DFT results

| Formula | System | Functional | Remark | Result |
|---|---|---|---|---|
| hydroxylated α-cristobalite SiO2(101) with 4.9 single silanols per nm² | reaction Al-O-H* + HfCl4 → Al-O-HfCl3* + HCl (next cycle's ligand exchange; following O-H* + AlMe3 → O-AlMe2* + CH4 and then O-AlMe2* + H2O → O-AlMe(OH)* + CH4 and then O-AlMe(OH)* + H2O → O-Al(OH)2* + CH4; the grafted Al is bonded to one O and one OH of the surface), 1.63 nm² simulation cell | ωB97M-V//r²SCAN+rVV10 | r2SCAN+rVV10 missed its lab check on barriers | activation barrier (from the adsorbed state) 1.06 eV; transition-state energy (relative to the separated reactants) -0.77 eV; reverse barrier (from the adsorbed products) 0.04 eV; overall barrier (largest rise from any state to a later one, desorption included) 1.34 eV |
| (111) surface of silicon with one F atop every top-layer Si atom | etch step (*Si)3SiF + CF2(g) → (*Si)2SiF-CF2-*Si (CF2 inserting into the Si-Si back bond), in-plane supercell area: 1.15 nm2 | RPBE//r²SCAN+rVV10 | r2SCAN+rVV10 missed its lab check on barriers | activation barrier (from the adsorbed state) 0.30 eV; transition-state energy (relative to the separated reactants) 0.63 eV; reverse barrier 0.73 eV; overall barrier (largest rise from any state to a later one) 0.63 eV |